First-principles data

Q: What does PET-MAD-S 1.6 (machine-learned potential) give for tetragonal Ta3RhPt2 (#123)?
A: The volume per atom is 16.0 Å³ per atom.

Task: estimate the AK13 result for monoclinic Hf2N2O (#11).
Answer: calculated largest gap near E_F 1.851 eV and calculated energy separation between the highest filled and lowest empty states 1.851 eV

Task: estimate the rev-vdW-DF2 result for a neutral vacancy on the Se sublattice in triclinic BaCu2GeS3Se (#1) (32-atom host supercell, chemical potentials taken from the elemental phases) (remark: doubtful: it includes the strain energy of another functional's geometry).
Answer: defect formation energy 1.26 eV

Task: estimate the HSE06 result for tetragonal Zr5In2Sn (#140).
Answer: DOS within ~0.4 eV of E_F 0.837 states/eV per atom